We ran DFT (r2SCAN) on a (010) slab of orthorhombic gallium tantalum oxide GaTaO4 (Cmmm) (top layer O, then GaTaO2, from the bulk band edges) and found that its IP is 7.5 eV. When the (110) surface of cubic YOF (F-43m) (ending in half a plane of YOF over YOF, from the bulk band edges) is calculated with DFT (r2SCAN), the IP is 6.3 eV. When a (100) slab of monoclinic C6H12N2NiO6 (P2_1) (top layer H (out of CH2), then half a plane of H, OH (out of COH), C (out of COH), half a plane of H, CH (out of CH2), C, H and N, from the bulk band edges) is calculated with hybrid DFT (HSE06), the IP is 6.2 eV. We ran hybrid DFT (HSE06) on a (100) slab of alpha-LaS2 (P2_1/c) (top layer S, then La, from the bulk band edges) and found that its IP is 6.0 eV. We ran hybrid DFT (HSE06) on a (100) slab of tetragonal BaLaCuO2(BO3) (P4bm) (top layer half a plane of O, then O, from the bulk band edges) and found that its IP is 6.6 eV. When the (11-20) surface of BaBPO5 (P3121) (ending in 2 O over BaP, 2 O and 2 B, from the bulk band edges) is calculated with hybrid DFT (HSE06), the IP is 7.9 eV. When a (010) slab of orthorhombic calcium tin sulfide Ca2SnS4 (Pnma) (top layer half a plane of Ca, then S, from the bulk band edges) is calculated with hybrid DFT (HSE06), the IP is 6.4 eV. We ran r2SCAN+rVV10 on a (100) slab of monoclinic Ba6TeSe2S3 (C2/m) (top layer Ba2TeS, then BaSeS, from the bulk band edges) and found that its IP is 4.6 eV. When the (111) surface of Ba2Nb6O15(TeO3)2 (C2/m) (ending in O over O, Te, O, Ba and O, from the bulk band edges) is calculated with hybrid DFT (HSE06), the IP is 8.1 eV. We ran r2SCAN+U on a (130) slab of orthorhombic silver nickel fluoride AgNiF3 (Cmcm) (top layer Ag, then F, from the bulk band edges) and found that its IP is 6.2 eV. We ran DFT (r2SCAN) on a (110) slab of low-temperature orthorhombic La2CuO4 (top layer Cu, then La, from the bulk band edges) and found that its IP is 3.8 eV. We ran DFT (r2SCAN) on a (001) slab of triclinic BiNbO4 (top layer O, then Bi, from the bulk band edges) and found that its IP is 7.0 eV. We ran r2SCAN+rVV10 on a (041) slab of orthorhombic zinc indium fluoride ZnInF3 (Cmcm) (top layer In, then F, F and Zn, from the bulk band edges) and found that its IP is 4.7 eV. When a (01-13) slab of theophrastite (Ni(OH)2) (top layer 0.5 H (out of NiH2), then half a plane of O, Ni0.5H0.5 (out of NiH2), half a plane of O, half a plane of O, Ni0.5H1.5 (out of NiH2), half a plane of O, O, NiH1.5 (out of NiH2) and O, from the bulk band edges) is calculated with hybrid DFT (HSE06), the IP is 5.0 eV. We ran hybrid DFT (HSE06) on the (100) surface of MgB2O4 (C2/c) (ending in B over 2 O, from the bulk band edges) and found that its IP is 7.9 eV. When a (001) slab of monoclinic ZrSe2S (P2_1/m) (top layer 2 Se, then Zr, from the bulk band edges) is calculated with hybrid DFT (HSE06), the IP is 6.2 eV. We ran r2SCAN+rVV10 on the (111) surface of antifluorite Rb2O (Fm-3m) (ending in Rb over O, from the bulk band edges) (remark: The ionisation energy lies outside the usual range, so it may be wrong) and found that its IP is 1.7 eV. When a (100) slab of triclinic BiMgO(AsO4) (P-1) (top layer BiO, then O, from the bulk band edges) is calculated with DFT (r2SCAN), the IP is 6.3 eV. When a (011) slab of triclinic erbium cobalt bromide Er6CoBr10 (P-1) (top layer Br, then Br (out of ErBr), Br, Er (out of ErBr), Er and ErBr, from the bulk band edges) is calculated with r2SCAN+rVV10 (remark: 4f levels left out), the IP is 4.1 eV. When a (010) slab of orthorhombic ordered Sn0.25Ge0.75Te (Pmn2_1) (top layer 2 Ge, then SnTe4, from the bulk band edges) is calculated with hybrid DFT (HSE06), the IP is 4.3 eV. When the (010) surface of SrCa4O5 (C2/m) (ending in SrCa4O5 over SrCa4O5, from the bulk band edges) is calculated with DFT (r2SCAN), the IP is 4.2 eV. We ran DFT (r2SCAN) on a (001) slab of orthorhombic KY(SeO3)2 (Pnma) (top layer 2 O, then Se and Y, from the bulk band edges) and found that its IP is 6.4 eV. When a (110) slab of monoclinic barium cobalt fluoride BaCoF4 (Cc) (top layer F, then Ba and F, from the bulk band edges) is calculated with r2SCAN+U, the IP is 5.0 eV. We ran hybrid DFT (HSE06) on a (11-20) slab of rhombohedral calcium scandium titanium oxide CaSc2TiO6 (R3) (top layer O, then O and O, from the bulk band edges) and found that its IP is 7.6 eV. When the (11-21) surface of Ba3Si6O12N2 (P-3) (ending in N over SiO, from the bulk band edges) is calculated with hybrid DFT (HSE06), the IP is 7.6 eV. When the (0001) surface of SrIrTeO6 (P312) (ending in half a plane of Sr over 3 O, from the bulk band edges) is calculated with hybrid DFT (HSE06), the IP is 3.8 eV. When a (101) slab of tetragonal zirconium palladium bismuth antimonide Zr3Pd4Bi2Sb2 (I-42m) (top layer Bi, then Pd, from the bulk band edges) is calculated with hybrid DFT (HSE06), the IP is 4.6 eV. When a (10-10) slab of trigonal BiF3 (top layer F, then BiF, F, F and BiF, from the bulk band edges) is calculated with hybrid DFT (HSE06), the IP is 8.6 eV. We ran hybrid DFT (HSE06) on the (01-1) surface of La5Gd3O12 (P1) (ending in LaO over O, from the bulk band edges) and found that its IP is 5.1 eV. When the (112) surface of cristobalite-type BPO4 (I-4) (ending in half a plane of O over 2 O and BP, from the bulk band edges) is calculated with hybrid DFT (HSE06), the IP is 11.4 eV. When a (110) slab of tetragonal cesium yttrium fluoride Cs3YF6 (I4/mmm) (top layer half a plane of Cs, then 2 F, from the bulk band edges) is calculated with DFT (r2SCAN), the IP is 6.2 eV. When the (30-1) surface of Y2SnSe4 (C2/m) (ending in 2 Se over Y, from the bulk band edges) is calculated with r2SCAN+rVV10, the IP is 4.8 eV.